Calculated properties

Calculations on Be2 Bi2 Li1 Na1 (space group P-3m1) with HSE06 yield a theoretical E_gap of 0.8 eV.

Calculations on Al1 N2 Y1 (space group P3m1) (-1% biaxial strain in the (10-10) plane) with HSE06+BSE yield a n(589 nm) with excitonic effects of 2.575.

Calculations on La1 Ru3 Ta2 (space group P4/mmm) with PET-OMAD-S (machine-learned potential) yield a shear modulus (VRH average) of 60.03 GPa, an aggregate Young's modulus Y (VRH) of 161.1 GPa, a c11 of 316.5 GPa, a c12 of 114.3 GPa, a c13 of 93.71 GPa and a c33 of 292.8 GPa.

With r2SCAN+D3(BJ), we obtain for Hg1 Mg3 Te4 (space group P-43m) a theoretical direct band gap of 1.580 eV.